Simulation summary

crystal; system; theory; remark; Ga 1s XPS binding energy shift (initial-state approximation) referenced to the mean of all Ga sites in the defect-free film [eV]; initial-state ΔBE(Ga 1s) vs. the same atom without the defect [eV]
low-density a-InGaZnO₄ (ρ = 5.24 g/cm³); "Ga atom (bonded to 4 O; 3.30 Å from the defect) at interstitial H (charge +1; as a hydroxyl; nearest metals Zn at 2.5 Å, Zn at 2.5 Å, In at 2.8 Å, In at 2.8 Å and Ga at 2.9 Å)"; r²SCAN; "not checked against measurements; a learned potential made the glass; includes a lasting rearrangement of the glass; without the cell's charged background, about 0.2 eV higher per unit of positive charge; with the core hole its sign may differ"; 0.36; 0.06